Calculated properties

With HSE06 ΔSCF on r2SCAN+rVV10 geometries, we obtain for a surface N atom (bonded to 2 H and Si, and to Ga of the adsorbate; donating an H bond to N; level with the adsorbate-free surface's top heavy atom) beside intact adsorbed GaMe3 on Si3N4(0001) (β phase, NH2: 6.0 nm⁻², NH: 6.0 nm⁻²) (surface concentration Γ = 0.67 nm⁻²) (remark: its lab check passed, but had no case like this) a binding energy Eb of the nitrogen 1s level with respect to the vacuum level of the surface without adsorbates (calibrated to one measured line) of 402.57 eV and a XPS chemical shift of N 1s from the substrate component of 2.13 eV.